Simulation summary

crystal; system; theory; remark; decrease in IR intensity per cell (single-line equivalent, matched by peak height) [km/mol]
α-cristobalite SiO2(101) surface with 4.9 single silanol groups per nm²; "loss peak (mostly the O-H stretch of weakly hydrogen-bonded OH bonded to Si; the highest in wavenumber of 3 such) in the infrared difference spectrum (after less before, reacting groups only, field normal to the surface, 20 cm-1 line width) of the step O-MoOCl3* + NH3 → O-MoOCl2(NH2)* + HCl (earlier: MoOCl4 binds at O-H and loses Cl as HCl), slab model with a cell area of 1.6 nm²"; r2SCAN+rVV10; "not checked against measurements; the product may have lower forms"; 80